{"formula": "Cu₂Ag₂Zn", "sg": "I4/mmm", "case": "on the lattice of Pd2Ag2Zn", "xc": "LAK", "electronic density of states near the Fermi level (within about 0.2 eV) [states/eV per atom]": 0.290}
{"formula": "VRh3", "sg": "Pm-3m", "case": "+2.4% uniaxial strain along [001], other dimensions held", "xc": "LDA", "electronic density of states near the Fermi level (within about 0.2 eV) [states/eV per atom]": 0.610, "mean Fermi speed [10⁵ m/s]": 4.801, "strain energy Es [meV per atom]": 11.09, "uniaxial stress (tension positive) [GPa]": 10.94}
{"formula": "Ir₅Pt₃", "sg": "P4/mmm", "case": "on the lattice of Ir5Rh3", "xc": "PBEsol", "electronic density of states near the Fermi level (within about 0.2 eV) [states/eV per atom]": 1.170}
{"formula": "CoPtAl₂", "sg": "Pmc2₁", "xc": "optPBE-vdW", "electronic density of states near the Fermi level (within about 0.2 eV) [states/eV per atom]": 0.619}
{"formula": "Y₃Rh₂Ag", "sg": "P4/mmm", "case": "-0.75% biaxial strain in the (001) plane", "xc": "WC", "remark": "doubtful", "electronic density of states near the Fermi level (within about 0.2 eV) [states/eV per atom]": 0.727}
{"formula": "Ti₃Ag", "sg": "Pm3̄n", "case": "-3% biaxial strain in the (001) plane, other dimensions held", "xc": "HSE06", "electronic density of states near the Fermi level (within about 0.2 eV) [states/eV per atom]": 0.657, "strain energy Es [meV per atom]": 30.65, "mean in-plane stress σ∥ (positive = tensile) [GPa]": -10.88}
{"formula": "Ti2CO", "sg": "I41/amd", "xc": "AM05+U", "electronic density of states near the Fermi level (within about 0.2 eV) [states/eV per atom]": 0.372}
{"formula": "Ti₂AlC", "sg": "R3m", "xc": "optB88-vdW", "electronic density of states near the Fermi level (within about 0.2 eV) [states/eV per atom]": 0.362, "mean Fermi speed [10⁵ m/s]": 3.982}
{"formula": "BaSrCaFeO₆", "sg": "F4̄3m", "xc": "PBEsol", "electronic density of states near the Fermi level (within about 0.2 eV) [states/eV per atom]": 0.384, "spin polarization ratio near the Fermi energy [%]": -90.24, "maximum atom-resolved spin moment [μ_B]": 2.205}
{"formula": "SnGe₄Pb", "sg": "P3m1", "xc": "HSE06", "electronic density of states near the Fermi level (within about 0.2 eV) [states/eV per atom]": 0.058}
{"formula": "Li₂AgSn", "sg": "F4̄3m", "xc": "vdW-DF2", "electronic density of states near the Fermi level (within about 0.2 eV) [states/eV per atom]": 0.305, "mean Fermi speed [10⁵ m/s]": 9.093, "directionally averaged bare plasma frequency [eV]": 5.927, "product of resistivity and electron mean free path, averaged over directions [10⁻¹⁶ Ω m²]": 13.19}
{"formula": "B20 RhSn", "xc": "PBEsol", "electronic density of states near the Fermi level (within about 0.2 eV) [states/eV per atom]": 0.285}
{"formula": "Ba₂Y₂LiAg₃", "sg": "I4mm", "case": "-1.5% uniaxial strain along [001]", "xc": "HSE06", "electronic density of states near the Fermi level (within about 0.2 eV) [states/eV per atom]": 0.749, "strain energy Es [meV per atom]": 0.978, "uniaxial stress (tension positive) [GPa]": -0.801}
{"formula": "IrAg₂CuAl₄", "sg": "P3m1", "case": "+1.6% uniaxial strain along [11-20]", "xc": "r2SCAN+rVV10+SOC", "electronic density of states near the Fermi level (within about 0.2 eV) [states/eV per atom]": 0.228}
{"formula": "ordered Nb₀.₅Ta₀.₅SiC₂", "sg": "P3m1", "xc": "HSE06", "electronic density of states near the Fermi level (within about 0.2 eV) [states/eV per atom]": 0.269}
{"formula": "VIr", "sg": "Pm3̄m", "xc": "HISS", "electronic density of states near the Fermi level (within about 0.2 eV) [states/eV per atom]": 0.391, "spin polarization ratio near the Fermi energy [%]": 97.79, "maximum atom-resolved spin moment [μ_B]": 1.737}
{"formula": "ordered Mg₁.₅Zn₀.₅Ag", "sg": "Cmmm", "xc": "r2SCAN+SOC", "electronic density of states near the Fermi level (within about 0.2 eV) [states/eV per atom]": 0.260}
{"formula": "TiIrAuCu", "sg": "Pmmm", "case": "on the lattice of TiIrRhCu", "xc": "r²SCAN", "electronic density of states near the Fermi level (within about 0.2 eV) [states/eV per atom]": 0.689, "mean Fermi speed [10⁵ m/s]": 3.187, "directionally averaged bare plasma frequency [eV]": 4.136, "product of resistivity and electron mean free path, averaged over directions [10⁻¹⁶ Ω m²]": 11.53}
{"formula": "ordered Hf₀.₅Zr₀.₅TaN₂", "sg": "Pmm2", "xc": "r2SCAN+rVV10", "electronic density of states near the Fermi level (within about 0.2 eV) [states/eV per atom]": 0.286}
{"formula": "CsCl-type CoGa", "case": "+3% biaxial strain in the (111) plane, other dimensions held", "xc": "WC", "electronic density of states near the Fermi level (within about 0.2 eV) [states/eV per atom]": 0.775, "mean Fermi speed [10⁵ m/s]": 2.507}
{"formula": "Ta₂MnRu", "sg": "Fm3̄m", "xc": "LDA", "electronic density of states near the Fermi level (within about 0.2 eV) [states/eV per atom]": 0.982, "mean Fermi speed [10⁵ m/s]": 3.062}
{"formula": "SrCa₂Ga₄", "sg": "Immm", "case": "+1.2% biaxial strain in the (001) plane", "xc": "PBEsol", "electronic density of states near the Fermi level (within about 0.2 eV) [states/eV per atom]": 0.609, "strain energy Es [meV per atom]": 2.168, "mean in-plane stress σ∥ (positive = tensile) [GPa]": 0.973}
{"formula": "Mo₂Si", "sg": "I4/mcm", "case": "on the lattice of Ta2Si", "xc": "r2SCAN-L", "electronic density of states near the Fermi level (within about 0.2 eV) [states/eV per atom]": 0.885}
{"formula": "CaRuAs", "sg": "P6̄m2", "xc": "MS2", "electronic density of states near the Fermi level (within about 0.2 eV) [states/eV per atom]": 0.875}
{"formula": "TaV3In2C2", "sg": "P3m1", "xc": "HSE06", "electronic density of states near the Fermi level (within about 0.2 eV) [states/eV per atom]": 0.508}
{"formula": "Ag₅Al₃", "sg": "Cmmm", "xc": "LDA (VWN)", "electronic density of states near the Fermi level (within about 0.2 eV) [states/eV per atom]": 0.224}
{"formula": "Sc₂AuAg₃", "sg": "P4mm", "xc": "mBEEF", "electronic density of states near the Fermi level (within about 0.2 eV) [states/eV per atom]": 0.363}
{"formula": "titanium arsenide (TiAs)", "sg": "P4/nmm", "xc": "WC", "electronic density of states near the Fermi level (within about 0.2 eV) [states/eV per atom]": 0.692, "mean Fermi speed [10⁵ m/s]": 3.759}
{"formula": "ZrCuSiAs-type CeCuOSe", "case": "on the lattice of CeCuOTe", "xc": "BEEF-vdW", "electronic density of states near the Fermi level (within about 0.2 eV) [states/eV per atom]": 1.807, "spin polarization ratio near the Fermi energy [%]": 100, "maximum atom-resolved spin moment [μ_B]": 0.997}
{"formula": "RuNi₂Al₃", "sg": "P3̄m1", "xc": "HSE06", "electronic density of states near the Fermi level (within about 0.2 eV) [states/eV per atom]": 0.353}
{"formula": "Y2Ni6B", "sg": "Fm-3m", "xc": "PBEsol", "electronic density of states near the Fermi level (within about 0.2 eV) [states/eV per atom]": 0.688}
{"formula": "TiRu₂NiAl₂", "sg": "Cmmm", "xc": "optB86b-vdW", "electronic density of states near the Fermi level (within about 0.2 eV) [states/eV per atom]": 0.234}